{"compound": "Sb2S3", "space_group": "R-3c", "system": "at 1.5 GPa", "method": "hybrid DFT (HSE06)", "lowest photon energy hν with α ≥ 10 μm⁻¹ [eV]": 2.384, "optical reflectivity at a wavelength of 589 nm [%]": 32.72, "refractive index n (λ = 589 nm)": 3.673, "extinction coefficient κ (λ = 589 nm)": 0.037, "refractive index n (λ = 193 nm)": 1.785, "extinction coefficient κ (λ = 193 nm)": 2.277, "measured": "Sb2S3 (Pnma) at ambient pressure: refractive index = 3.308 (at 1550 nm, crystalline state, ellipsometry)"}
{"compound": "tetragonal AgInSe2", "system": "(110) plane strained biaxially by -0.5%", "method": "PET-OMAD-S (machine-learned potential)", "total energy per atom referenced to zero strain [meV atom⁻¹]": 0.299, "average in-plane stress (tensile positive) [GPa]": -0.353}